First-principles data

Crystal; Space group; Case; Theory; Result
c-BP; -; -2.4% (111) biaxial strain; r²SCAN+D3(BJ); "energy relative to the unstrained structure 21.67 meV per atom; average of the two in-plane principal stresses (tension taken as positive) -12.56 GPa"
IrPt4; I4/m, tetragonal; -; mBEEF; N(E) within ~0.2 eV of E_F 1.391 states/eV per atom
Zn4CuGaAs; P4/mmm, tetragonal; -; hybrid DFT (HSE06); lowest zone-center optical phonon frequency (negative if imaginary) 64.59 1/cm
rocksalt BaTe; Fm-3m, cubic; -; DFT (PBEsol); "Poisson's ratio from the Hill-averaged bulk and shear moduli 0.266; polycrystalline P-wave velocity 3.260 km/s; S-wave velocity of the polycrystalline material 1.840 km/s; elastic Debye temperature θ_D 175.5 K"